{"compound": "L21 Co₂TiSi", "system": "(110) face", "method": "r2SCAN", "surface energy [J/m²]": 2.42}
{"compound": "SiAs", "space_group": "P63/mmc", "system": "(0001) surface", "method": "r2SCAN+rVV10", "surface energy [J/m²]": 0.14}
{"compound": "Mg₂Zn₃SeS₄", "space_group": "I4̄m2", "system": "(118) face", "method": "r2SCAN", "surface energy [J/m²]": 0.61}
{"compound": "gamma-Ca2SiO4", "space_group": "Pnma", "system": "(001) surface", "method": "r2SCAN", "surface energy [J/m²]": 1.20}
{"compound": "NiAs-type chromium monoantimonide", "system": "(101̄0) face", "method": "r2SCAN", "surface energy [J/m²]": 1.11}
{"compound": "Sr₄SnAs₄", "space_group": "P4̄3n", "system": "(100) face", "method": "r2SCAN+rVV10", "remark": "may be polar", "surface energy [J/m²]": 0.64}
{"compound": "wolframite-type ferric niobate", "system": "(010) face", "method": "r2SCAN", "surface energy [J/m²]": 0.80}
{"compound": "ThCoGa", "space_group": "P-62m", "system": "(11-21) surface, no spin", "method": "r2SCAN", "surface energy [J/m²]": 1.37}
{"compound": "Sc₂Ti₂O₇", "space_group": "C2/m", "system": "(131̄) face", "method": "r2SCAN", "surface energy [J/m²]": 1.16}
{"compound": "Hg₈Zn₃MnTe₁₂", "space_group": "P1", "system": "(011) face", "method": "r2SCAN+rVV10", "surface energy [J/m²]": 0.30}
{"compound": "RhSb3", "space_group": "Im-3", "system": "(310) surface", "method": "r2SCAN+rVV10", "surface energy [J/m²]": 1.25}
{"compound": "1T-titanium(IV) selenide", "space_group": "P3̄m1", "system": "(0001) face", "method": "r2SCAN+D4", "surface energy [J/m²]": 0.15}
{"compound": "Pd₅TlSe", "space_group": "P4/mmm", "system": "(001) face", "method": "r2SCAN", "surface energy [J/m²]": 0.80}
{"compound": "Fe₄Ni₃", "space_group": "P1̄", "system": "(221) face", "method": "r2SCAN+rVV10", "surface energy [J/m²]": 2.61}
{"compound": "β-niobium subnitride", "space_group": "P3̄1m", "system": "(112̄1) face, another cut", "method": "r2SCAN", "surface energy [J/m²]": 2.38}
{"compound": "hafnium tin carbide MAX phase", "system": "(101̄0) face", "method": "PBEsol", "surface energy [J/m²]": 1.82}
{"compound": "Cu₂ZnGeTe₂S₂", "space_group": "P1", "system": "(011) face", "method": "r2SCAN", "surface energy [J/m²]": 0.38}
{"compound": "Sn15SiS32", "space_group": "R-3m", "system": "(10-11) surface", "method": "r2SCAN", "surface energy [J/m²]": 0.39}
{"compound": "Ba₂V₂O₅", "space_group": "P4/mmm", "system": "(103) face", "method": "r2SCAN", "surface energy [J/m²]": 0.74}
{"compound": "YGe₃", "space_group": "Cmcm", "system": "(150) face", "method": "r2SCAN", "surface energy [J/m²]": 0.96}
{"compound": "Fe₂Pt₃", "space_group": "Fdd2", "system": "(100) face", "method": "r2SCAN", "surface energy [J/m²]": 1.70}
{"compound": "Mg3Hg2Se5", "space_group": "Imm2", "system": "(010) surface", "method": "r2SCAN+rVV10", "surface energy [J/m²]": 0.46}
{"compound": "Zr₅CuBi₃", "space_group": "P6₃/mcm", "system": "(112̄0) face", "method": "r2SCAN+rVV10", "surface energy [J/m²]": 1.47}
{"compound": "AgMg₁₅S₁₆", "space_group": "I4/mmm", "system": "(100) face", "method": "r2SCAN", "surface energy [J/m²]": 0.49}
{"compound": "Ca3In2Ge3O12", "space_group": "Ia-3d", "system": "(110) surface", "method": "r2SCAN", "surface energy [J/m²]": 2.23}
{"compound": "La2Sn5", "space_group": "Cmmm", "system": "(151) surface", "method": "r2SCAN", "surface energy [J/m²]": 0.68}
{"compound": "La₃Sn₄", "space_group": "Cmcm", "system": "(010) face", "method": "r2SCAN", "surface energy [J/m²]": 0.67}
{"compound": "half-Heusler MgAuSn", "space_group": "F4̄3m", "system": "(110) face", "method": "r2SCAN+rVV10", "surface energy [J/m²]": 1.07}
{"compound": "LiNi₃AlO₅", "space_group": "C2/m", "system": "(101̄) face", "method": "r2SCAN+U", "surface energy [J/m²]": 1.17}
{"compound": "Ag₈InGa₇O₁₆", "space_group": "P1", "system": "(100) face", "method": "r2SCAN", "surface energy [J/m²]": 0.97}
{"compound": "Bi₃SbS₆", "space_group": "P2₁/m", "system": "(301) face", "method": "r2SCAN+D4", "surface energy [J/m²]": 0.34}
{"compound": "Lu3Fe7Co2", "space_group": "R-3m", "system": "(01-18) surface", "method": "r2SCAN", "surface energy [J/m²]": 2.00}